compound; space group; method; result
Li8AuIn2; #166; r2SCAN meta-GGA; "interband ε2 (3 eV) 3.4; interband ε2 (5 eV) 4.1"
NiIrSi2; #26; r2SCAN meta-GGA; "interband ε2 (0.5 eV) 22; interband ε2 (0.75 eV) 7.7; interband ε2 (1 eV) 12; interband ε2 (1.25 eV) 15; interband ε2 (1.5 eV) 17; interband ε2 (2 eV) 18"
Hf2IrSi2; #71; r2SCAN meta-GGA; "interband ε2 (0.5 eV) 43; interband ε2 (0.75 eV) 34; interband ε2 (1 eV) 35; interband ε2 (1.25 eV) 31; interband ε2 (1.5 eV) 24; interband ε2 (2 eV) 16"
Sr2Zn3In5; P-4m2; r2SCAN meta-GGA; "interband ε2 (3 eV) 14; interband ε2 (5 eV) 3.7"
Zr8Cu3Ag; P4/mmm; r2SCAN meta-GGA; "interband ε2 (3 eV) 12; interband ε2 (5 eV) 8.9"
MoRhP; P-62m; r2SCAN meta-GGA; "interband ε2 (0.5 eV) 29; interband ε2 (0.75 eV) 44; interband ε2 (1 eV) 40; interband ε2 (1.25 eV) 37; interband ε2 (1.5 eV) 31; interband ε2 (2 eV) 23"
ThPuP2; #166; r2SCAN meta-GGA; "interband ε2 (0.5 eV) 13; interband ε2 (0.75 eV) 46; interband ε2 (1 eV) 40; interband ε2 (1.25 eV) 19; interband ε2 (1.5 eV) 12; interband ε2 (2 eV) 6.6"
Sc2RuAu; P4/mmm; r2SCAN meta-GGA; "interband ε2 (0.5 eV) 35; interband ε2 (0.75 eV) 18; interband ε2 (1 eV) 20; interband ε2 (1.25 eV) 21; interband ε2 (1.5 eV) 17; interband ε2 (2 eV) 13"
DyRuGa3; Pm-3m; r2SCAN meta-GGA; "interband ε2 (0.5 eV) 43; interband ε2 (0.75 eV) 24; interband ε2 (1 eV) 17; interband ε2 (1.25 eV) 18; interband ε2 (1.5 eV) 24; interband ε2 (2 eV) 22"
SmAuAs2; #62; r2SCAN meta-GGA; "interband ε2 (3 eV) 17; interband ε2 (5 eV) 9.0"
Mg4Ga2Al5; #10; r2SCAN meta-GGA; "interband ε2 (0.5 eV) 197; interband ε2 (0.75 eV) 115; interband ε2 (1 eV) 61; interband ε2 (1.25 eV) 43; interband ε2 (1.5 eV) 34; interband ε2 (2 eV) 22"
Ni5PdAl6; Cmmm; r2SCAN meta-GGA; "interband ε2 (0.5 eV) 15; interband ε2 (0.75 eV) 4.3; interband ε2 (1 eV) 2.1; interband ε2 (1.25 eV) 3.0; interband ε2 (1.5 eV) 3.9; interband ε2 (2 eV) 5.6"
Ag4AuIn; #65; r2SCAN meta-GGA; "interband ε2 (3 eV) 4.1; interband ε2 (5 eV) 3.5"
Fe7Co; #71; r2SCAN meta-GGA; "interband ε2 (3 eV) 16; interband ε2 (5 eV) 6.0"
BaTaS3; #194; r2SCAN meta-GGA; "interband ε2 (0.5 eV) 11; interband ε2 (0.75 eV) 5.4; interband ε2 (1 eV) 2.6; interband ε2 (1.25 eV) 1.7; interband ε2 (1.5 eV) 1.2; interband ε2 (2 eV) 1.2"
CaNi2Al3; Cmcm; r2SCAN meta-GGA; "interband ε2 (0.5 eV) 68; interband ε2 (0.75 eV) 45; interband ε2 (1 eV) 26; interband ε2 (1.25 eV) 18; interband ε2 (1.5 eV) 14; interband ε2 (2 eV) 13"
ScNbCoRu; #216; r2SCAN meta-GGA; "interband ε2 (3 eV) 23; interband ε2 (5 eV) 15"
Co5Ni; #189; r2SCAN meta-GGA; "interband ε2 (0.5 eV) 41; interband ε2 (0.75 eV) 26; interband ε2 (1 eV) 25; interband ε2 (1.25 eV) 34; interband ε2 (1.5 eV) 42; interband ε2 (2 eV) 36"
HfCu5Au6; #71; r2SCAN meta-GGA; "interband ε2 (3 eV) 12; interband ε2 (5 eV) 5.4"
AgGa8Al5; #82; r2SCAN meta-GGA; "interband ε2 (0.5 eV) 200; interband ε2 (0.75 eV) 133; interband ε2 (1 eV) 99; interband ε2 (1.25 eV) 72; interband ε2 (1.5 eV) 57; interband ε2 (2 eV) 40"
Ni4Cu3Zn2; C2/m; r2SCAN meta-GGA; "interband ε2 (3 eV) 12; interband ε2 (5 eV) 8.5"
HoMgSn; #139; r2SCAN meta-GGA; "interband ε2 (0.5 eV) 30; interband ε2 (0.75 eV) 27; interband ε2 (1 eV) 23; interband ε2 (1.25 eV) 20; interband ε2 (1.5 eV) 17; interband ε2 (2 eV) 16"
NdNiGe2; Cmcm; r2SCAN meta-GGA; "interband ε2 (3 eV) 13; interband ε2 (5 eV) 11"
Ca6In5; Immm; r2SCAN meta-GGA; "interband ε2 (3 eV) 8.2; interband ε2 (5 eV) 3.8"
AuSb2As2; C2/m; r2SCAN+rVV10; "interband ε2 (3 eV) 14; interband ε2 (5 eV) 3.3"
BaNiAl; P213; r2SCAN meta-GGA; "interband ε2 (3 eV) 9.6; interband ε2 (5 eV) 4.5"
CaLaPd2Pt6B2; #191; r2SCAN meta-GGA; "interband ε2 (3 eV) 13; interband ε2 (5 eV) 6.3"
LaNiPdGa2; P4/nmm; r2SCAN meta-GGA; "interband ε2 (0.5 eV) 96; interband ε2 (0.75 eV) 52; interband ε2 (1 eV) 39; interband ε2 (1.25 eV) 24; interband ε2 (1.5 eV) 19; interband ε2 (2 eV) 14"
Cu2SbTe2; #194; r2SCAN+rVV10; "interband ε2 (3 eV) 7.8; interband ε2 (5 eV) 9.5"
SrHfBi2; #166; r2SCAN+rVV10; "interband ε2 (0.5 eV) 4.6; interband ε2 (0.75 eV) 7.7; interband ε2 (1 eV) 23; interband ε2 (1.25 eV) 23; interband ε2 (1.5 eV) 20; interband ε2 (2 eV) 8.8"
YSc2GaO; #123; r2SCAN meta-GGA; "interband ε2 (0.5 eV) 1.3; interband ε2 (0.75 eV) 13; interband ε2 (1 eV) 16; interband ε2 (1.25 eV) 17; interband ε2 (1.5 eV) 25; interband ε2 (2 eV) 24"
CaMg11Al; #12; r2SCAN meta-GGA; "interband ε2 (3 eV) 4.1; interband ε2 (5 eV) 1.1"